Calculated properties

Within r2SCAN+rVV10, amorphous Ti0.49Ta0.23Ge0.2Nb0.08Ox (remark: a learned potential made the glass) is found to have a mean Born charge (Ge) of 4.09 e, a mean Born charge (Nb) of 6.07 e, a mean Born charge (O) of -2.43 e, a mean Born charge (Ta) of 6.37 e and a mean Born charge (Ti) of 5.09 e.